Computed values

Crystal, Space group, Method, Remark, Result
Hg3CdSTe3, Amm2, PET-OMat-S (machine-learned potential), -, E_form -0.20 eV/atom
Sn2NbTiAs2, P4mm, HSE06 hybrid DFT, -, mean atomic volume 19.6 A^3/atom
CaCu2Zn3O6, P31m, DFT (PBEsol), without LO-TO splitting, highest-frequency Γ mode without LO–TO splitting 511 cm^-1
CoNi2Sn8, P-1, DFT (PBEsol), -, lowest zone-centre optic mode frequency (negative when imaginary) 41.55 cm^-1